DFT results

Cu15Ta3Nb2S20 (P-42m) was studied in r2SCAN, where its electron DOS effective mass equals 2.1 m₀, its conduction band effective density of states N_c at room temperature equals 7.4e+19 cm⁻³, its energy difference between the first and second conduction bands equals 0.14 eV, its effective hole mass equals 1.0 m₀, its hole DOS effective mass equals 2.3 m₀ and its VB effective density of states at room temperature equals 8.6e+19 cm⁻³.

Within r2SCAN, Ag2Al2SnS6 (C2/m) is found to have an electron DOS effective mass of 0.78 m₀, a conduction band effective density of states N_c at room temperature of 1.7e+19 cm⁻³, an energy difference between the first and second conduction bands of 1.62 eV, an effective hole mass of 0.70 m₀, a hole DOS effective mass of 1.7 m₀ and a VB effective density of states at room temperature of 5.8e+19 cm⁻³.

Na2LiGdBr6 (R3) was studied in r2SCAN+rVV10, where its electron DOS effective mass equals 33 m₀, its conduction band effective density of states N_c at room temperature equals 4.7e+21 cm⁻³, its CB1–CB2 separation within the CBM spin channel equals 0.04 eV, its ΔE from CBM to opposite-spin CBM equals 1.10 eV, its effective hole mass equals 2.2 m₀ and its hole DOS effective mass equals 1.6 m₀.

Within r2SCAN, GdY2SbO7 (Cmcm) is found to have an electron DOS effective mass of 0.60 m₀, a conduction band effective density of states N_c at room temperature of 1.2e+19 cm⁻³, a CB1–CB2 separation within the CBM spin channel of 0.61 eV, an effective hole mass of 1.7 m₀, a hole DOS effective mass of 2.0 m₀ and a VB effective density of states at room temperature of 6.9e+19 cm⁻³.

Within r2SCAN, Ba2SrV2O8 (R3m) is found to have an electron DOS effective mass of 5.5 m₀, a conduction band effective density of states N_c at room temperature of 3.3e+20 cm⁻³, an energy difference between the first and second conduction bands of 0.21 eV, an effective hole mass of 4.0 m₀, a hole DOS effective mass of 6.3 m₀ and a VB effective density of states at room temperature of 4e+20 cm⁻³.

K2Zn2Be2Si3O11 (Imma) was studied in r2SCAN, where its electron DOS effective mass equals 0.54 m₀, its conduction band effective density of states N_c at room temperature equals 9.9e+18 cm⁻³, its energy difference between the first and second conduction bands equals 1.41 eV, its effective hole mass equals 11 m₀, its hole DOS effective mass equals 12 m₀ and its VB effective density of states at room temperature equals 1e+21 cm⁻³.

silver orthotellurate (R-3) was studied in r2SCAN, where its electron DOS effective mass equals 0.58 m₀, its conduction band effective density of states N_c at room temperature equals 1.1e+19 cm⁻³, its energy difference between the first and second conduction bands equals 3.36 eV, its effective hole mass equals 1.8 m₀, its hole DOS effective mass equals 7.6 m₀ and its VB effective density of states at room temperature equals 5.2e+20 cm⁻³.

Bi2CmO4Cl (P4/mmm) was studied in r2SCAN, where its electron DOS effective mass equals 0.31 m₀, its conduction band effective density of states N_c at room temperature equals 4.3e+18 cm⁻³, its CB1–CB2 separation within the CBM spin channel equals 2.25 eV, its effective hole mass equals 2.1 m₀, its hole DOS effective mass equals 3.3 m₀ and its VB effective density of states at room temperature equals 1.5e+20 cm⁻³.

Within r2SCAN, (H3O)LiSO4 (Pna21) is found to have an electron DOS effective mass of 0.59 m₀, a conduction band effective density of states N_c at room temperature of 1.1e+19 cm⁻³, an energy difference between the first and second conduction bands of 1.69 eV, an effective hole mass of 10 m₀, a hole DOS effective mass of 11 m₀ and a VB effective density of states at room temperature of 8.6e+20 cm⁻³.

Within r2SCAN+U+rVV10, Ni(N2H5)2(SO4)2 (P-1) is found to have an electron DOS effective mass of 17 m₀, a conduction band effective density of states N_c at room temperature of 1.8e+21 cm⁻³, a CB1–CB2 separation within the CBM spin channel of 0.19 eV, an effective hole mass of 5.2 m₀, a hole DOS effective mass of 7.2 m₀ and a VB effective density of states at room temperature of 4.9e+20 cm⁻³.

Rb5InBr6 (C2/m) was studied in r2SCAN+rVV10, where its electron DOS effective mass equals 1.0 m₀, its conduction band effective density of states N_c at room temperature equals 2.7e+19 cm⁻³, its energy difference between the first and second conduction bands equals 0.40 eV, its effective hole mass equals 6.6 m₀, its hole DOS effective mass equals 8.6 m₀ and its VB effective density of states at room temperature equals 6.3e+20 cm⁻³.

K2CaCdAs2 (P-4m2) was studied in r2SCAN+rVV10, where its electron DOS effective mass equals 0.15 m₀, its conduction band effective density of states N_c at room temperature equals 1.4e+18 cm⁻³, its energy difference between the first and second conduction bands equals 1.24 eV, its effective hole mass equals 1.1 m₀, its hole DOS effective mass equals 4.3 m₀ and its VB effective density of states at room temperature equals 2.2e+20 cm⁻³.